Computed values

Formula & Space group & System & Method & Remark & Result \\
\hline
Zn$_{3}$Ca$_{5}$ & Fmmm & nickel at the zinc position (8-fold site), 1 of 12 replaced & LDA & - & density of states within about 0.4 eV of the Fermi level 0.880 states/eV per atom \\
NbV2Ga2 & C2/m & (001) surface, 14.5 Å film & r²SCAN & doubtful: the cells may be in different spin or electronic states, so their differences needn't come from the stated change & mean distance to the nearest neighbour 2.587 Å; distance between the film's outermost nuclei 12.94 Å; shortest distance between two atoms 2.505 Å \\
hexagonal TiB$_{2}$ & - & rhodium at the titanium position, 1 of 8 replaced & LDA & - & density of states within about 0.4 eV of the Fermi level 0.241 states/eV per atom \\
(001)-oriented AuLa$_{2}$ surface & Pnma & 14.1 Å slab & SG4 & - & density of states within about 0.2 eV of the Fermi level 1.172 states/eV per atom \\